First-principles data

Q: What does r2SCAN meta-GGA give for intermetallic Cu6Ag (110) in Immm?
A: The surface energy is 1.4 J m-2.

Q: What does r2SCAN meta-GGA give for the (0001) surface of La6Rh3Pd in R3?
A: The surface energy is 0.8 J m-2.

Task: estimate the r2SCAN+rVV10 result for the (102) surface of As2OS2 in P4/nmm (remark: perhaps lowered by a distortion).
Answer: surface energy 0.2 J m-2

Q: What does r2SCAN+rVV10 give for intermetallic Pa2Os (332) in I4/mcm?
A: The surface energy is 1.9 J m-2.

Q: What does r2SCAN+rVV10 give for the (30-2) surface of Cu2ZnSnTe2Se2 in P1 (remark: may be polar)?
A: The surface energy is 0.6 J m-2.

Task: estimate the r2SCAN meta-GGA result for Sc2SeS2 (012) in Fddd.
Answer: surface energy 0.6 J m-2

Task: estimate the r2SCAN+rVV10 result for a (100)-oriented surface of silver lead chloride Ag3Pb2Cl7 in Cmc21.
Answer: surface energy 0.3 J m-2

Q: What does r2SCAN+rVV10 give for a (213)-oriented surface of lithium strontium rhenium oxide LiSr2ReO6 in I4/m?
A: The surface energy is 1.0 J m-2.

Q: What does r2SCAN meta-GGA give for a (11-20)-oriented surface of erbium indium oxide ErInO3 in P63cm?
A: The surface energy is 1.1 J m-2.

Q: What does r2SCAN meta-GGA give for Sc6SbSe4 (131) in C2/m?
A: The surface energy is 0.6 J m-2.

Q: What does r2SCAN+rVV10 give for the (001) surface of AgCd2GaSe2S2 in Cm?
A: The surface energy is 0.4 J m-2.

Task: estimate the r2SCAN meta-GGA result for the (110) surface of Na2PO3 in C2/m.
Answer: surface energy 0.4 J m-2